methylated a-SiO2 representing SiOCH, with surface densities of 2.8 nm⁻² for Si-CH3 and 1.4 nm⁻² for OH, triisobutylaluminium adsorbed, slab cell with a surface area of 1.45 nm² by HSE06-D3(BJ)//r2SCAN+rVV10 (remark: not checked against measurements; crowded by its periodic images; one patch of a glass that a learned potential made; the slab may have a lower form) => adsorption energy for molecular (undissociated) adsorption, negative if favourable -1.40 eV
reaction Ru(CH2CHCHCH2)(PhEt)* → Ru(CH2CHCHCH2)* + PhEt* on Ru(0001) precovered with 10.1 H per nm², 1.59 nm² cell, PhEt: ethylbenzene by RPBE//rev-vdW-DF2 (remark: the barrier may be far too high, as the path may not begin at the reactant's lowest pose; the search may have missed a lower arrangement of the layer; the clean surface was searched harder than the layer) => E_TS(covered) − E_TS(clean), both relative to the gas phase 0.92 eV
InGaZnO4 in P2/m, Si on Ga's site next to Zn on Ga's site, Ga and Zn ordered in rows, charge +1, spin 1/2, about C1 symmetry, nucleus: Ga with 5 O at 1.85 to 2.14 Å, 1.94 Å from the atom with the most spin by HSE06 hybrid DFT (remark: the isotropic part lacks core polarization) => gallium-69 hyperfine parameter along the principal axis of weakest coupling -69.2 MHz, intermediate-magnitude principal value of the ⁶⁹Ga hyperfine tensor -71.1 MHz, ⁶⁹Ga principal hyperfine coupling constant (largest in magnitude) -73.2 MHz
amorphous Al2O3 with 7.2 OH/nm², PCl3 adsorbed, slab cell with a surface area of 1.11 nm² by HSE06-D3(BJ)//r2SCAN+rVV10 (remark: not checked against measurements; includes a surface proton's move; one patch of a glass that a learned potential made; the slab has a lower form) => adsorption energy for molecular (undissociated) adsorption, negative if favourable -0.90 eV
pair of neutral Zn and Hf atoms in vacuum, lowest electronic state found, positive when Hf carries the partial positive charge by scalar-relativistic r2SCAN => net electric dipole at a pair distance of 0.35 Å -1.31 D, net electric dipole at a pair distance of 0.4 Å 2.47 D, net electric dipole at a pair distance of 0.45 Å 1.79 D, net electric dipole at a pair distance of 0.5 Å 1.50 D, net electric dipole at a pair distance of 0.6 Å 3.60 D, net electric dipole at a pair distance of 0.7 Å 4.46 D
pristine (100) surface of TiN, reaction Ru(dmbd)(CO)3 → Ru(CO)3* + dmbd* (Ru(dmbd)(CO)3 = tricarbonyl(2,3-dimethylbutadiene)ruthenium) at a full inhibitor layer of butanal (bound by butanal → C4H7O* + ½ H2; 5.6 per nm²), less one molecule per cell,, at a gas pressure of 10 Pa, in a 1.78 nm² simulation cell by transition-state theory on rev-vdW-DF2//r2SCAN+rVV10 (remark: not checked against measurements; from a constrained structure, not a true saddle; its electronic state is in doubt; the final products' energy is unknown; the inhibitors move aside, over an unknown barrier; with estimated vibrations) => lg(r_net / s⁻¹) per site, competing pathways excluded, T = 150 °C -50.2, lg(r_net / s⁻¹) per site, competing pathways excluded, T = 250 °C -41.3, lg(r_net / s⁻¹) per site, competing pathways excluded, T = 350 °C -35.2
amorphous HfO2 with 6.7 OH/nm², reaction OH* + triazole → C2H2N3* + H2O (triazole = 1,2,4-triazole), slab cell with a surface area of 1.19 nm² by ωB97M-V//r2SCAN+rVV10 (remark: not checked against measurements; one patch of a glass that a learned potential made) => ΔE_rxn (separated reactants → adsorbed products) -0.89 eV, reaction energy from the separated reactants to the separated products -0.10 eV, product desorption energy 0.78 eV
otherwise H-covered Si(001)-2×1, reaction B(CH3)3(g) → B(CH3)2* + CH3* (dissociative adsorption) at the two atoms of one dimer (bare Si and bare Si), 2.36 nm² cell by r2SCAN+rVV10 (remark: so low a frequency is only rough) => lower bound on the imaginary frequency of the transition state 69 cm^-1
wurtzite-structure GaN, (0001) film, +2% biaxial strain, single-domain by DFT (PBEsol) (remark: not checked against measurements) => piezoelectric charge constant d33,f of a clamped film, perpendicular to the film plane 2.85 pm/V
ε-Ti2N in P42/mnm by rev-vdW-DF2 (remark: not checked against measurements) => Gibbs free energy of formation at 200 °C from solid Ti and N2 gas at 1 bar (harmonic approximation) -1.258 eV per atom, Gibbs free energy of formation at 300 °C from solid Ti and N2 gas at 1 bar (harmonic approximation) -1.222 eV per atom, Gibbs free energy of formation at 400 °C from solid Ti and N2 gas at 1 bar (harmonic approximation) -1.187 eV per atom
bare Mo(110), reaction HfCl4 → HfCl3* + Cl* at a full inhibitor layer of acetic acid (bound by AcOH → C2H3O* + O* + ½ H2; 3.9 per nm²), less one molecule per cell,, 1.54 nm² cell by rev-vdW-DF2//r2SCAN+rVV10 (remark: not checked against measurements; from a constrained structure, not a true saddle) => TS energy relative to separated reactants -2.32 eV, change in transition-state energy due to the inhibitor (inhibited − uninhibited, most favorable site on each) 0.52 eV
dissociative electron attachment to gas-phase Ru(OH) giving Ru⁻ + OH by PBE0-D3(BJ)//ωB97X-D3(BJ) (remark: not checked against measurements; an atom's spin-orbit lowering may be too small) => thermodynamic energy threshold E_thr at 0 K 2.42 eV
the reaction Rh(acac)3* → Rh(acac)2* + acac* on Rh(111) precovered with 5.1 O per nm², 1.57 nm² cell, acac: acetylacetonate by harmonic transition-state theory on rev-vdW-DF2 (remark: this method missed its lab check on clean surfaces' barriers; DFT didn't follow the whole path; may be too fast, as any rise to the separated fragments isn't counted) => log10(k_f/s⁻¹) at 200 °C 2.3, log10(k_f/s⁻¹) at 300 °C 4.4, log10(k_f/s⁻¹) at 400 °C 5.9
clean Si(001)-(2×1), reaction GeH4(g) → GeH3* + H* (dissociative adsorption; GeH3 goes to the P atom and H to the Si atom) at the two atoms of one dimer (bare Si and bare P), lateral cell area of 2.36 nm² by r2SCAN+rVV10 => ZPE(TS) − ZPE(adsorbed state) -0.02 eV, change in the transition-state energy on including ZPE, versus separated reactants 0.00 eV, ZPE correction to the adsorption energy of the unreacted adsorbed state 0.02 eV, zero-point energy correction to the reaction energy from the separated reactants to the product 0.06 eV
InCl(NSi2H6)⁻ + Cl dissociation channel of isolated InCl2(NSi2H6)⁻ by ωB97M-V//ωB97X-D3(BJ) (remark: not checked against measurements) => fragmentation energy at 0 K 2.84 eV
interstitial O in amorphous In-Ga-Zn oxide (In:Ga:Zn = 4:1:1), at a site where it rests at charge 0 as a peroxide ion, with O bonded to In at 2.12 Å, In at 2.29 Å, and O bonded to Ga at 2.07 Å, In at 2.17 Å, In at 2.49 Å, Fermi level at the conduction band minimum, against ½O2 by DD-PBE0 (remark: a learned potential made the glass; not checked against measurements, and a related check on crystals missed; one site in one model) => E^f (q = 0) 0.72 eV
Rh on Ru's site in amorphous Ru50Ta50, mean over sites by RPBE on r2SCAN geometries (remark: not checked against measurements; a learned potential made the glass; only 2 sites gave a value; sites were chosen for an easy hop of the host's atom) => attractive interaction energy with a neighbouring Ru vacancy (negative if repulsive) 0.08 eV, E_m (hop into adjacent Ru vacancy) 0.61 eV
the reaction CoCl2* + SiCl3* → CoCl* + SiCl4* on Co/Si-terminated CoSi(100) by RPBE//rev-vdW-DF2 (remark: this method puts whole depositions too far uphill) => energy of reaction with all species adsorbed separately 1.27 eV
dissociative attachment of a free electron to TeO2F2 (gas phase, products TeOF2⁻ and O) by B2GP-PLYP-D3(BJ)//ωB97X-D3(BJ) (remark: not checked against measurements) => thermodynamic energy threshold E_thr at 0 K -0.30 eV
gas-phase reaction GaEt3(SMe2) → GaEt3 + Me2S by a collision-limit estimate on ωB97M(2)//PBE0-D3(BJ) (remark: not checked against measurements) => log10(k∞,max/s⁻¹) at 200 °C 12.0, log10(k∞,max/s⁻¹) at 300 °C 13.0
ruthenium in place of an titanium atom in amorphous Ti42C17N41, unweighted average over sites by RPBE on r2SCAN geometries (remark: not checked against measurements; a learned potential made the glass) => E_sub (vs. bulk Ru and bulk Ti) 3.52 eV
the gas-phase reaction MoO2Cl2(SMe2) → MoO2Cl2 + Me2S by r2SCAN-D4//PBE0-D3(BJ) (remark: this method missed its lab check) => bond dissociation enthalpy, ΔH_298 58.0 kJ mol⁻¹
the product complex of the gas-phase ligand exchange Al(N(CH3)2)3 + BH3 → AlH(N(CH3)2)2 + BH2N(CH3)2, singlet by PBE0-D3(BJ)//ωB97X-D3(BJ) (remark: not checked against measurements) => enthalpy minus the summed enthalpies of the isolated reactants, all at 298 K -255.3 kJ mol⁻¹
TiO2 (anatase, 8 f.u. cell, 1 Sn in place of Ti), (101) film at -2% biaxial strain, space group Cm, the ideal anatase cell's axes, single domain at 0 K and fixed strain by DFT (PBEsol) (remark: the same calculation in r2SCAN+rVV10 missed its lab check) => large-signal out-of-plane permittivity over ±1 MV/cm 65.4, induced OOP polarization at 1 MV/cm (dielectrically stiffer sense) 5.57 μC/cm2, stored energy density U (E = 1 MV/cm, out of plane, stiffer polarity) 2.74 J/cm³